DFT results

Ni₃Y₂B₆ (Cmmm, orthorhombic) was studied in DFT (PBEsol), where its volume equals 10 Å³/atom. Within DFT (PBEsol), substitutional Zn on the Mg site (Zn_Mg) (site 2 of 2) in beta-MoMgO₄ (C2/m, monoclinic) (substituted fraction x = 1/4) is found to have an onset of strong absorption (10 per μm) of 3.950 eV, a reflectance at 589 nm of 14.68 %, a refractive index at 589 nm of 2.242, an extinction coefficient at 589 nm of 0.000 and a refractive index at 193 nm of 2.270.